DFT results

- Sc3Pt2Ag3 (P-62m): SevenNet-l3i5 (machine-learned potential) volume 19.6 Å³ per atom
- ordered Ta0.5Nb0.5MoC (P3m1): optB88-vdW density of states within about 0.4 eV of the Fermi level 0.395 states/eV per atom
- LuH3 (P-3c1), Hf substituting for Lu, 1 in 6: r2SCAN lattice constant a 6.037 Å, lattice constant c 6.277 Å, mean distance from the doped site to its 11 nearest neighbours 2.101 Å, change in volume per atom -3.657 %
- LiBaInCl6 (P312), neutral H interstitial defect, 27-site supercell: r2SCAN net spin moment of the cell 1 μB, largest spin moment on one atom 0.349 μB
- V6Mo (C2/m), (100) surface, 4.4 Å film: PET-MAD-S 1.6 (machine-learned potential) surface energy 3.15 J/m²
- Sr2N2Cl(010) surface (C2/c), 4.1 Å slab: PBEsol work function 1.79 eV
- Pt2B (P63/mmc), In incorporated on the Pt sublattice, substitution level 1/16: MACE-MPA-0 (machine-learned potential) substitution energy 0.23 eV
- Nb2WSe2Te4 (P3m1), neutral Nb vacancy defect (site 2 of 2), 36-site supercell: rVV10 density of states within about 0.4 eV of the Fermi level 0.532 states/eV per atom
- CsRbSrSn2S4 (Cm): optB88-vdW calculated band gap 0.91 eV
- ordered InTe0.25Se0.5S0.25 (Pm), Pb incorporated on the In sublattice (site 4 of 8), substitution level 1/16: HSE06+D3(BJ) (remark: doubtful) net spin moment of the cell 0.500 μB, largest spin moment on one atom 0.060 μB
- BeO (P42/mnm), H incorporated on the O sublattice, substitution level 1/32: r2SCANh calculated widest gap near the Fermi level 5.549 eV, calculated gap between filled and empty levels 2.682 eV, net spin moment of the cell 1 μB, largest spin moment on one atom 0.148 μB; vs experiment: undoped BeO (wurtzite, P63mc): band gap = 10.5 eV (approximate value)
- ordered PbSnSe0.75Te1.25 (Cm): SG4 (remark: doubtful: it includes the strain energy of another functional's geometry) formation energy -0.36 eV per atom
- PbZnTe2, two-dimensional structure: HISS (remark: doubtful) ionization energy 6.04 eV
- Cs2SnHg2Te4 (C2/m), (010) surface, 7.0 Å film: r2SCAN electron affinity 2.57 eV
- ScFe4P2 (P42/mnm): HSE06 density of states within about 0.4 eV of the Fermi level 0.297 states/eV per atom, spin polarisation near the Fermi level -44.78 %, largest spin moment on one atom 2.740 μB
- ordered Ga0.4Al0.6Sb0.2P0.8 (Cm): HSE06 mean distance from Sb to its 4 nearest neighbours 2.596 Å, mean distance from P to its 4 nearest neighbours 2.383 Å
- SiSe (Cmc21), sheet, 3 layers: vdW-DF-cx cleavage energy 0.32 J/m²
- Ni6Au2Cu2In5 (P3m1), Co substituting for Ni (site 2 of 6), 1 in 18: PBEsol substitution energy 0.65 eV
- TaMo(110) surface (Pmmm), 11.7 Å slab: HSE06 calculated band gap 0.00 eV
- YScAlN3 (P3m1), neutral Sc vacancy defect (site 1 of 2), 48-site supercell: PBEsol (remark: doubtful: the moment doesn't fit the electron count, so bands are partly filled on this k-mesh) net spin moment of the cell 1.504 μB, largest spin moment on one atom 0.200 μB
- Au2Cu3AgIn8 (P1): PBEsol density of states within about 0.4 eV of the Fermi level 0.363 states/eV per atom, energy of mixing from AuAg2In4 and AuCu2In4 in the C2/m structure 7.305 meV/atom
- SrCaZrPbO6 (R3): DSH calculated band gap 5.04 eV
- Cd3SnSe4 (I-42m), (100) surface, 15.6 Å film: HSE06 mean distance to the nearest neighbour 2.612 Å, distance between the film's outermost nuclei 15.47 Å, shortest distance between two atoms 2.476 Å
- Ta3Mn3Co3AlGa2 (Imm2): PBEsol volume 12.7 Å³ per atom
- CaAgZn4 (F-43m), neutral Ca-on-Ag antisite, 24-atom cell, from the pure elements: PET-MAD-S 1.6 (machine-learned potential) formation energy 0.17 eV
- YAlN2 (P4/mmm): LC-ωPBE (remark: doubtful: it includes the strain energy of another functional's geometry) energy of mixing from YN and AlN in the Fm-3m structure 548.6 meV/atom
- NiMn2Te4 (I41/amd), Al incorporated on the Ni sublattice, substitution level 1/4: PBEsol lattice constant a 7.723 Å, lattice constant c 10.92 Å, mean distance from the doped site to its 4 nearest neighbours 2.595 Å, change in volume per atom 5.301 %
- ScZrZn2 (P4/mmm), neutral Zn-on-Zr antisite, 32-atom cell: HISS density of states within about 0.4 eV of the Fermi level 0.479 states/eV per atom
- Ga12Sn3Sb6TeS2 (Fmm2): MACE-MPA-0+D3(BJ) (machine-learned potential) bulk modulus 51 GPa
- Ca2Ga2O5 (Ima2), Cd incorporated on the Ga sublattice (4-fold site), x_Cd = 12.5%: HSE06 largest spin moment on one atom 0.194 μB
- chalcopyrite CuGaS2 (I-42d), Al incorporated on the Cu sublattice, substitution level 1/10: BEEF-vdW calculated widest gap near the Fermi level 0.742 eV, calculated gap between filled and empty levels 0.000 eV; vs experiment: undoped CuGaS2 (chalcopyrite, I-42d): band gap = 2.4 eV (300 K)
- V6IrAu (Pm-3), neutral B interstitial defect, 32-atom supercell, referenced to the pure elements: PBEsol formation energy 1.70 eV